Calculated properties

Within r2SCAN+rVV10, one Cl2 molecule in GeS2 in non-crystalline form (at one cell's lowest site, centred 3.49 Å from the nearest atom of the undisturbed glass, closest contact Cl to S 2.54 Å, at rest) (remark: a learned potential made the glass; for the intact gas, which may also react with the glass) is found to have a largest harmonic wavenumber of the guest species with the host immobilized of 280 cm-1, a 2nd highest harmonic eigenfrequency of the guest with the glass immobilised of 160 cm-1, a 3rd highest harmonic frequency from the guest-only partial Hessian of 140 cm-1, a rigid-host harmonic frequency ω of guest mode 4 (in descending order of frequency) of 100 cm-1, a rigid-host harmonic frequency ω of guest mode 5 (in descending order of frequency) of 70 cm-1 and a rigid-host harmonic frequency ω of guest mode 6 (in descending order of frequency) of 50 cm-1.